Relaxed structures from a DFT study of perovskite SrZrO3 with 1 Cd for Sr in 8 formula units; stress-free

They can include metastable forms, forms that only their symmetry keeps from distorting, and reference structures, such as a clean host or a free molecule. Many lattices were held, and may come from another functional. Learned potentials proposed many of the starting structures, and made any amorphous part.

A crystal, started in the perovskite structure (CdSr7Zr8O24), loosely relaxed in PBEsol with the lattice free:
{"group": "P-4m2", "cell": {"a": 8.142, "c": 8.181}, "sites": [["Cd", "1a", 0, 0, 0], ["O", "4h", 0.2838, 0.2838, 0], ["O", "4i", 0.2186, 0.2186, 0.5], ["O", "4j", 0, 0.1935, 0.7995], ["O", "4j", 0, 0.3075, 0.2306], ["O", "4k", 0.1948, 0.5, 0.7254], ["O", "4k", 0.295, 0.5, 0.281], ["Sr", "1b", 0.5, 0.5, 0], ["Sr", "1c", 0.5, 0.5, 0.5], ["Sr", "1d", 0, 0, 0.5], ["Sr", "2g", 0, 0.5, 0.4814], ["Sr", "2g", 0, 0.5, 0.9856], ["Zr", "8l", 0.2483, 0.2497, 0.2474]]}

A crystal, started in the perovskite structure (CdSr7Zr8O24), relaxed in PBEsol with the lattice free:
{"group": "Pm", "cell": {"a": 8.133, "b": 8.164, "c": 8.152, "beta": 90.45}, "sites": [["Cd", "1b", 0.5006, 0.5, 0.0082], ["O", "1a", 0.2004, 0, 0.2354], ["O", "1a", 0.2899, 0, 0.7741], ["O", "1a", 0.6924, 0, 0.722], ["O", "1a", 0.7843, 0, 0.2995], ["O", "1b", 0.2106, 0.5, 0.7133], ["O", "1b", 0.3161, 0.5, 0.2395], ["O", "1b", 0.7081, 0.5, 0.1914], ["O", "1b", 0.8036, 0.5, 0.7774], ["O", "2c", 0.1942, 0.2648, 0.9985], ["O", "2c", 0.291, 0.2312, 0.499], ["O", "2c", 0.4989, 0.3045, 0.807], ["O", "2c", 0.5001, 0.1957, 0.2186], ["O", "2c", 0.7082, 0.292, 0.5011], ["O", "2c", 0.7875, 0.2059, 0.0009], ["O", "2c", 0.9978, 0.2074, 0.711], ["O", "2c", 0.9994, 0.2992, 0.2877], ["Sr", "1a", 0.0154, 0, 0.9822], ["Sr", "1a", 0.0206, 0, 0.4893], ["Sr", "1a", 0.5052, 0, 0.4776], ["Sr", "1a", 0.5197, 0, 0.9857], ["Sr", "1b", 0.483, 0.5, 0.5135], ["Sr", "1b", 0.9771, 0.5, 0.5173], ["Sr", "1b", 0.9912, 0.5, 0.0199], ["Zr", "2c", 0.2498, 0.2528, 0.7524], ["Zr", "2c", 0.2527, 0.2506, 0.2446], ["Zr", "2c", 0.7492, 0.2507, 0.752], ["Zr", "2c", 0.7493, 0.2487, 0.2493]]}

A crystal, started in the perovskite structure (CdSr7Zr8O24), relaxed in r2SCAN+rVV10 with the lattice free:
{"group": "Pm", "cell": {"a": 8.149, "b": 8.186, "c": 8.175, "beta": 90.31}, "sites": [["Cd", "1b", 0.4999, 0.5, 0.0079], ["O", "1a", 0.2015, 0, 0.2396], ["O", "1a", 0.2919, 0, 0.7691], ["O", "1a", 0.6938, 0, 0.722], ["O", "1a", 0.7845, 0, 0.2961], ["O", "1b", 0.208, 0.5, 0.721], ["O", "1b", 0.3145, 0.5, 0.2368], ["O", "1b", 0.7069, 0.5, 0.1925], ["O", "1b", 0.8026, 0.5, 0.7766], ["O", "2c", 0.1965, 0.2609, 0.9988], ["O", "2c", 0.291, 0.2363, 0.4993], ["O", "2c", 0.4989, 0.3043, 0.8063], ["O", "2c", 0.5, 0.1969, 0.2187], ["O", "2c", 0.7092, 0.2904, 0.5008], ["O", "2c", 0.7872, 0.2075, 0.0006], ["O", "2c", 0.9979, 0.2078, 0.7117], ["O", "2c", 0.9994, 0.299, 0.2867], ["Sr", "1a", 0.0136, 0, 0.9848], ["Sr", "1a", 0.017, 0, 0.4904], ["Sr", "1a", 0.5037, 0, 0.4789], ["Sr", "1a", 0.5177, 0, 0.9862], ["Sr", "1b", 0.4844, 0.5, 0.5119], ["Sr", "1b", 0.9797, 0.5, 0.5172], ["Sr", "1b", 0.9937, 0.5, 0.0171], ["Zr", "2c", 0.25, 0.2525, 0.7525], ["Zr", "2c", 0.2523, 0.2508, 0.2452], ["Zr", "2c", 0.749, 0.2509, 0.752], ["Zr", "2c", 0.7491, 0.2493, 0.2488]]}

A crystal, started in the perovskite structure (CdSr7Zr8O24), relaxed in LDA with the lattice free:
{"group": "Pm", "cell": {"a": 8.064, "b": 8.093, "c": 8.084, "beta": 90.5}, "sites": [["Cd", "1b", 0.4994, 0.5, 0.0097], ["O", "1a", 0.1992, 0, 0.2322], ["O", "1a", 0.29, 0, 0.7767], ["O", "1a", 0.6906, 0, 0.7217], ["O", "1a", 0.7849, 0, 0.3026], ["O", "1b", 0.2121, 0.5, 0.708], ["O", "1b", 0.3196, 0.5, 0.239], ["O", "1b", 0.7084, 0.5, 0.1899], ["O", "1b", 0.8046, 0.5, 0.7786], ["O", "2c", 0.1915, 0.2672, 0.998], ["O", "2c", 0.292, 0.2283, 0.4987], ["O", "2c", 0.4989, 0.3056, 0.8095], ["O", "2c", 0.5003, 0.1942, 0.2179], ["O", "2c", 0.7066, 0.2937, 0.5013], ["O", "2c", 0.7885, 0.2043, 0.0013], ["O", "2c", 0.9977, 0.2067, 0.7098], ["O", "2c", 0.9998, 0.3004, 0.2893], ["Sr", "1a", 0.0165, 0, 0.9797], ["Sr", "1a", 0.0235, 0, 0.4886], ["Sr", "1a", 0.5062, 0, 0.4765], ["Sr", "1a", 0.5208, 0, 0.9854], ["Sr", "1b", 0.4816, 0.5, 0.5143], ["Sr", "1b", 0.975, 0.5, 0.5182], ["Sr", "1b", 0.9892, 0.5, 0.0217], ["Zr", "2c", 0.2501, 0.253, 0.7523], ["Zr", "2c", 0.2526, 0.2507, 0.244], ["Zr", "2c", 0.7488, 0.2506, 0.7521], ["Zr", "2c", 0.7495, 0.2486, 0.2497]]}
